When CoCp2 adsorbed on bare α-Al2O3(0001) (non-dissociative adsorption, θ = 0.73 nm⁻²) is calculated with HSE06-D3//r2SCAN+rVV10 (remark: not checked against measurements; partly dissociated, with a bond stretched by over 18%; a dense layer's value rather than a lone molecule's), the adsorption energy (negative if bound) is -1.97 eV.
When SiH2Cl2 adsorbed on Ni-terminated δ-Ni2Si(100) (axes b < a < c) precovered with 2.9 PF3 per nm² (1.05 nm² cell) is calculated with rev-vdW-DF2 (remark: this method missed its lab check on clean surfaces; the layer rearranges into a higher form than its reference, and a lower one may exist; it may split as it lands), the adsorption energy (negative if bound) is -1.49 eV and the change in adsorption energy from the clean surface (positive if weaker) is 0.36 eV.
We ran ωB97M-V//r2SCAN+rVV10 on BuPO3H2 adsorbed on Si0.5Ge0.5(100)-(2×1), with one H on each dimer atom (coverage 0.41 per nm², intact) (remark: not checked against measurements; one random arrangement of the alloy; at best metastable, as a reacted form is lower in r2SCAN+rVV10) and found that its adsorption energy (negative if bound) is -0.81 eV.
We ran HSE06-D3//r2SCAN+rVV10 on BCl<sub>3</sub> on hydroxylated bixbyite Y<sub>2</sub>O<sub>3</sub>(111) with 3.1 bridging OH per nm² (non-dissociative adsorption, θ = 0.52 nm⁻²) (remark: not checked against measurements) and found that its adsorption energy (negative if bound) is -3.73 eV.
When TiCl4 adsorbed on zinc-blende ZnS(110), with one H2S for each top Zn, a third of them split into SH and H (non-dissociative adsorption, θ = 0.82 nm⁻²) is calculated with ωB97M-V//r2SCAN+rVV10 (remark: not checked against measurements), the adsorption energy (negative if bound) is -0.73 eV.
When iPrOH adsorbed on a free monolayer of MoS2 (non-dissociative adsorption, θ = 0.72 nm⁻²) is calculated with ωB97M-V//r2SCAN+rVV10 (remark: not checked against measurements), the adsorption energy (negative if bound) is -0.38 eV.
We ran ωB97M-V//r2SCAN+rVV10 on BMe3 adsorbed on hydroxylated anatase TiO2(001), with 4.7 terminal OH per nm² (non-dissociative adsorption, θ = 0.78 nm⁻²) (remark: not checked against measurements; the real surface's reconstruction is left out) and found that its adsorption energy (negative if bound) is -0.51 eV.
We ran HSE06-D3//r2SCAN+rVV10 on Me2S2 adsorbed on α-cristobalite SiO2(101) with 4.9 single silanols per nm² (non-dissociative adsorption, θ = 0.61 nm⁻²) (remark: the same calculation in r2SCAN+rVV10 missed its lab check) and found that its adsorption energy (negative if bound) is -0.64 eV.